Simulation summary

According to DD-PBE0 on HSE06 geometries, the manganese–fluorine complex (Mn_{Ga}–F_{N}) in wurtzite GaN (charge +1, spin 5/2, about Cs symmetry, nucleus: Ga with 4 N at 1.92 to 1.96 Å, 3.08 Å from the atom with the most spin, mean of 2 alike) (remark: the sign means little, as η is near 1) has a quadrupole coupling eQVzz/h of ⁶⁹Ga of -5.67 MHz.

At the r2SCAN on HSE06 geometries level, the vacancy–tin complex (V_{Ga}–Sn_{Ga}) in β-Ga2O3 in C2/m, no. 12 (charge 0, spin 1, on the Ga site with 4 O at a mean 1.84 Å and the Ga site with 4 O at a mean 1.84 Å, about C2h symmetry, nucleus: Ga with 4 O at 1.82 to 1.86 Å, 4.28 Å from the atom with the most spin, mean of 2 alike) shows a quadrupole coupling eQVzz/h of ⁶⁹Ga of 15.0 MHz and a net spin on the atom (in its Voronoi cell) of 0.000 electrons.